Calculated properties

At the PBEsol level, a two-dimensional crystal of HfSSe (P2/m) (number of layers: 1) shows an E_vac − E_CBM of 5.2 eV.
At the MS2 level, a two-dimensional crystal of β-GaSe (N = 3 layers) shows an E_vac − E_CBM of 3.8 eV. Measurements on GaSe (phase not stated) find an electron affinity of 3.35 eV.
According to rev-vdW-DF2, bismuth on the tin site in TaSnSe4 (P2/m) (1 in every 4 substituted) has a substitution energy of 0.2 eV.
At the PBE+D3(BJ) level, a two-dimensional crystal of CuGaBr4 (P2/m) (N = 3 layers) shows an E_vac − E_CBM of 4.9 eV.
At the LDA level, a (001) film of In (about 12 Å thick, with Ag for the outermost In) (remark: doubtful) shows a density of electronic states g(E) within roughly 0.2 eV on either side of the Fermi level of 0.312 states/eV per atom.
At the PBEsol level, Si6Ge5C (C2) shows a mixing enthalpy with respect to Imm2 SiGe and Imm2 SiC of 50.05 meV atom⁻¹.
According to MACE-MPA-0 (machine-learned potential), ZrSiC2 (P3m1) has a formation energy per atom of 0.0 eV per atom.
According to HSE06@PBE, the (100) surface of tetragonal LaOCl (P4/nmm) (6.2 Å film) has an E_vac − E_CBM of 0.9 eV.
According to r2SCAN, a neutral tin-site vacancy in C15b MgCu4Sn (24 atoms/cell) has a density of electronic states g(E) within roughly 0.4 eV on either side of the Fermi level of 0.313 states/eV per atom.
At the PBEsol level, a neutral Ge-on-W antisite in NbWGeSi3 (Amm2) (36-atom cell) shows a density of electronic states g(E) within roughly 0.4 eV on either side of the Fermi level of 0.329 states/eV per atom.
According to PBEsol, the neutral boron self-interstitial in Pd6AlBBi (P-6) (27 atoms/cell) has a density of electronic states g(E) within roughly 0.4 eV on either side of the Fermi level of 0.277 states/eV per atom.
At the LAK level, α′-FeCo (remark: doubtful) shows a density of electronic states g(E) within roughly 0.4 eV on either side of the Fermi level of 0.303 states/eV per atom and a spin polarization P close to the Fermi level of -17.33 %.
According to PBE, Sb substituting for S in Cd2SSe (P3m1) (1 in 9) has a unit-cell edge length a of 4.336 angstrom, a lattice parameter c of 6.997 angstrom, an average distance from the impurity site to the 4 nearest atoms of 2.806 angstrom and a ΔV/V (per-atom volumes) of 1.977 %.
According to r2SCAN, the (001) surface plane of WMoSi4 (I41/amd) (film 15.6 angstroms in thickness) has a density of electronic states g(E) within roughly 0.2 eV on either side of the Fermi level of 0.209 states/eV per atom.
According to PBEsol, the (010) surface plane of HgP4 (P21/c) (film 7.8 angstroms in thickness) has a computed band gap E_g of 0.3 eV.
At the PBE+SOC level, the (110) surface of bct Sn (I4/mmm) (10.3 Å film) (remark: doubtful) shows a density of electronic states g(E) within roughly 0.2 eV on either side of the Fermi level of 0.506 states/eV per atom.
According to HSEsol, the (11-20) surface plane of InGaSb2 (P3m1) (film 8.9 angstroms in thickness) has an ionization potential (IP) of 5.2 eV.
According to r2SCAN, the (100) surface plane of VO2(R) (film 6.9 angstroms in thickness) (remark: doubtful) has a vacuum work function of 5.7 eV. In the lab, VO2 (P21/c) shows a work function of 4.81 eV.
According to r2SCAN+D3(BJ)-ATM+SOC, the (11-20) surface plane of AgGaNBr (R3m) (film 10.0 angstroms in thickness) has an ionization potential (IP) of 6.4 eV.
According to PBEsol, chlorine on the tellurium site in Pb2STe (R-3m) (1 in every 7 substituted) has a substitution energy of -0.5 eV.
According to LDA, the (100) surface plane of BiCuSeO (P4/nmm) (film 3.9 angstroms in thickness) has an E_vac − E_CBM of 3.6 eV.
According to PET-OMat-S (machine-learned potential), La2PtAu (Amm2) has an atomic volume of 27 Å³/atom.
According to PBEsol, the (100) surface plane of CeAuSb2 (P4/nmm) (film 4.4 angstroms in thickness) has a magnetization M of 0.2 Bohr magnetons per atom.
At the PBE level, the (001) surface plane of HfTiO4 (P-421m) (film 6.2 angstroms in thickness) shows an ionization potential (IP) of 7.3 eV.